DFT results

Task: estimate the r²SCAN+rVV10 result for a Pca2_1 Hf0.5Zr0.5O2(001) ferroelectric capacitor with Si-terminated CoSi2(001) electrodes under short-circuit boundary conditions (8 cation planes thick, ordered alloy, fluorite-type CoSi2 strained to fit the film, abrupt single-domain model, polarization counted from cubic fluorite, with 1/2 N added for each outermost cation at its top interface, polarized away from the top interface, at the interface that the polarization points toward) (remark: not checked against measurements; the electrode is strained by up to 5.1%).
Answer: N_contacts/A for O(film)–Si(electrode) 7.6 per nm², length of the shortest contact between oxygen in the film and silicon in the electrode 1.73 angstrom, interatomic distance averaged over O(film)···Si(electrode) contacts 1.73 angstrom, N_contacts/A for Hf(film)–Si(electrode) 15.1 per nm², length of the shortest contact between hafnium in the film and silicon in the electrode 2.81 angstrom and interatomic distance averaged over Hf(film)···Si(electrode) contacts 2.95 angstrom